Computed values

formula & symmetry & case & method & vacuum work function [eV] \\
\hline
tetragonal CdIn (231) & I4$_1$/a, tetragonal & - & r²SCAN & 3.95 \\
La5CuBi3 & P63/mcm & (10-12) surface & PBEsol & 3.16 \\
rhombohedral VFe$_5$AlSi$_3$ (11$\bar{2}$0) & R3m, rhombohedral & no spin & r²SCAN & 4.88 \\
rhombohedral BaLa$_2$Si$_2$S$_2$ (10$\bar{1}$4) & R$\bar{3}$m, rhombohedral & - & r²SCAN & 2.85 \\
rhombohedral HfTi$_4$Mo$_3$ (01$\bar{1}$8) & R$\bar{3}$m, rhombohedral & - & r²SCAN & 4.33 \\
NiAs-type BeTe (11$\bar{2}$0) & P6$_3$/mmc, hexagonal & - & r²SCAN+rVV10 & 5.73 \\
tetragonal TaPdPt$_2$ (112) & I4/mmm, tetragonal & - & r²SCAN & 5.07 \\
rhombohedral Li$_4$CuGa$_2$ (01$\bar{1}$2) & R$\bar{3}$m, rhombohedral & - & r²SCAN & 3.01 \\
tetragonal CaY$_3$O$_2$N$_2$ (105) & I4/mmm, tetragonal & - & r²SCAN & 2.56 \\
HfCu4Si2 & P42/mnm & (211) surface & r²SCAN & 4.57 \\
orthorhombic Hg$_2$Cd (001) & Pnnm, orthorhombic & - & r²SCAN & 4.11 \\
orthorhombic Nb$_5$Ni$_2$B$_5$ (010) & Cmcm, orthorhombic & no spin & r²SCAN & 4.26 \\